Simulation summary

We ran BEEF-vdW on CrPt4NiP in P4/mmm and found that its magnetic moment is 0.46 μB per atom.